SrCa3Mg (Pm-3m), Eu at the Sr position, 1 in 6 by PBEsol+U → density of states within about 0.4 eV of the Fermi level 1.111 states/eV per atom, spin polarisation near the Fermi level 1.16 %, net spin moment of the cell 8.084 μB, largest spin moment on one atom 6.827 μB
AgAl7 (Fm-3m), Li at the Ag position, 1 in 4 by DFT-r2SCAN → density of states within about 0.4 eV of the Fermi level 0.334 states/eV per atom
BaIr2Ga9 (P6/mmm), neutral Ir vacancy defect, 24-atom cell by MS-B86bl → density of states within about 0.4 eV of the Fermi level 0.332 states/eV per atom
W3Mo3Cr2N8 (P3m1), C at the N position (site 8 of 8), 4.17% C by DFT-r2SCAN → density of states within about 0.4 eV of the Fermi level 0.457 states/eV per atom
Ti3Ta4SiC4 (P3m1) by rev-vdW-DF2 → density of states within about 0.4 eV of the Fermi level 0.490 states/eV per atom
Zr2PtNi2 (P4/mbm), Au at the Pt position, 1 in 6 by r2SCAN+rVV10+SOC → density of states within about 0.4 eV of the Fermi level 0.641 states/eV per atom
Ti5Sn3 (P63/mcm) by DFT (LDA) → density of states within about 0.4 eV of the Fermi level 0.957 states/eV per atom
Zr3RuRh2 (P4/mmm), Pd at the Ru position, 1 in 4 by DFT-HSE06 → density of states within about 0.4 eV of the Fermi level 0.631 states/eV per atom